First-principles data

When hexagonal Zr₅Hf in P6/mmm is calculated with PBEsol+SOC, the plasma frequency along the a axis is 3.9 eV and the ωp (E ∥ c) is 4.0 eV.

When tetragonal V₂YLaO₈ in I-4m2 is calculated with r²SCAN, the temperature coefficient of the valence band edge at 300 K (fixed lattice) is 0.39 meV/K, the ZPR_v at fixed lattice constants is 248 meV and the VBM renormalization at 300 K without thermal expansion is 316 meV.

When orthorhombic TiCa₅N₄F₂ in Amm2 is calculated with r²SCAN, the NLO coefficient d_powder is 9.26 pm/V, the maximum SHG coefficient d for parallel pump and harmonic polarizations is 13.2 pm/V and the Miller's delta is 0.206 pm/V.

When hexagonal cadmium selenide in P6₃mc is calculated with r²SCAN+SOC (remark: The undoped crystal's own electrons and holes change the coefficient by 10 μV/K or more up to 10¹⁸ per cm³ at 900 K, and the second set's often at heavier doping and lower temperature too. Those values hang on the gap, and on giving electrons and holes the same relaxation time. r2SCAN usually makes a gap too narrow. HSE06 gives these bands a gap of 1.43 eV), the intrinsic carrier conc. (T = 600 K) is 1e+15 cm^-3 and the intrinsic carrier conc. (T = 900 K) is 5e+16 cm^-3.

We ran HSE06+SOC on electrons in Sr5Si3 in I4/mcm and found that its largest ratio of power factor to scattering time at 300 K is 3.9 ×10¹⁰ W/(m K² s), its largest ratio of power factor to scattering time at 600 K is 10 ×10¹⁰ W/(m K² s) and its largest ratio of power factor to scattering time at 900 K is 15 ×10¹⁰ W/(m K² s).

We ran r²SCAN+SOC on electrons as charge carriers in ottemannite tin sesquisulfide (remark: The undoped crystal's own electrons and holes change the coefficient by 10 μV/K or more up to 10¹⁹ per cm³ at 900 K, and the second set's often at heavier doping and lower temperature too. Those values hang on the gap, and on giving electrons and holes the same relaxation time. r2SCAN usually makes a gap too narrow. HSE06 gives these bands a gap of 1.24 eV) and found that its largest ratio of power factor to scattering time at 300 K is 23 ×10¹⁰ W/(m K² s), its largest ratio of power factor to scattering time at 600 K is 43 ×10¹⁰ W/(m K² s) and its largest ratio of power factor to scattering time at 900 K is 55 ×10¹⁰ W/(m K² s).

We ran r²SCAN on Ni20Al3B6 in Fm-3m and found that its per-axis rms displacement of Ni atoms from equilibrium at 0 K is 0.038 Å, its per-axis rms displacement of Al atoms from equilibrium at 0 K is 0.052 Å and its per-axis rms displacement of B atoms from equilibrium at 0 K is 0.057 Å.

We ran r²SCAN+rVV10 on tetragonal AlInZnTe₄ in I-4 and found that its hull distance is 0.0 meV/atom, its E_coh is 3.10 eV per atom, its density is 5.31 g cm⁻³ and its heat of formation with spin-orbit effects included is -0.504 eV per atom.